crystal; space group; case; experimental value; functional; calculated band gap [eV]
α-OsP4; P21/c; (010) surface, 14.0 Å thick; bulk OsP4 (r, CdP4 type, P21/c): band gap 0.4 eV (powder, 300 to 500 K, thermal gap, twice the resistivity activation energy, resistivity vs temperature); r²SCAN; 0.65
Ti2V2Mn; I4/mmm; (110) surface, 8.5 Å film; -; HSE; 0.00